DFT results

At the r2SCAN level, SrMg2Zn2O5 (C2/m) shows a formation enthalpy of -2.4 eV/atom. According to HSE06, a (1 1 0)-oriented GaInYLa surface (P4mm, no. 99) (7.8 Å thin film) has a calculated bandgap energy of 0.0 eV. According to PET-OMat-S (machine-learned potential), Al₄Ag₃CuPt₂Rh₂Ti₄ (I4̄2m, no. 121) has an incompressibility of 150 GPa. At the HSE06 level, a thin (101)-oriented layer of In₂Pd₄La (~9 Å thick, indexed on the ordered crystal's axes, outermost In replaced by Sn) shows an electron work function of 4.4 eV.